HgCd$_{6}$S$_{6}$Se (R3m) by r2SCAN -> ΔE$_{f}$ -0.7 eV per atom
VMnInH$_{6}$ (P312) by HSE06 (remark: doubtful: it includes the strain energy of another functional's geometry) -> ΔE$_{f}$ 0.2 eV per atom
SrCa3Zn2 (P4/mmm) by SCAN+rVV10 (remark: doubtful: it includes the strain energy of another functional's geometry) -> ΔE$_{f}$ -0.2 eV per atom
Al$_{3}$MgSr$_{2}$ (Cm) by r2SCAN -> ΔE$_{f}$ -0.2 eV per atom
Ti$_{2}$GeO (R3m) by RPA@r2SCAN -> ΔE$_{f}$ -1.4 eV per atom
Cd$_{2}$HgBeS$_{4}$ (R3m) by PBEsol -> ΔE$_{f}$ -0.5 eV per atom
CsPbO6I (P312) by SevenNet-0 (machine-learned potential) -> ΔE$_{f}$ -0.9 eV per atom
Sr$_{3}$Si$_{5}$ (P$\bar{6}$2m) by PBEsol -> ΔE$_{f}$ -0.4 eV per atom
AuPdV$_{2}$S$_{4}$ (P$\bar{3}$m1) by r2SCAN -> ΔE$_{f}$ -0.8 eV per atom
CsVCl6 (F-43m) by MS2 (remark: doubtful: it includes the strain energy of another functional's geometry) -> ΔE$_{f}$ -1.4 eV per atom
Sr2La2Ag2SeS5 (Cm) by r2SCAN -> ΔE$_{f}$ -1.9 eV per atom
RbAsTe$_{2}$ (R3m) by PET-OMAD-S (machine-learned potential) -> ΔE$_{f}$ -0.4 eV per atom